First-principles data

Formula	System	Functional	Restoring force F acting on the recoiling Cl atom at 10.15 fs [eV/Å]	Restoring force F acting on the recoiling Cl atom at 22.47 fs [eV/Å]	Restoring force F acting on the recoiling Cl atom at 37.7 fs [eV/Å]	Restoring force F acting on the recoiling Cl atom at 57.33 fs [eV/Å]	Restoring force F acting on the recoiling Cl atom at 80.94 fs [eV/Å]
(100) silicon substrate, originally bare with buckled dimers in a p(2×2) pattern, that has taken up 1.7 × 10¹⁴ Cl atoms cm⁻²	recoil ejection of Cl from the surface, kick along the outward normal to the Cl atom, which has 1 Cl-Si bond to the surface and is outermost, 1.18 nm² cell at 0 K, one trajectory after a recoil of 5.063 eV	r2SCAN molecular dynamics	2.61	2.31	1.78	0.96	0.46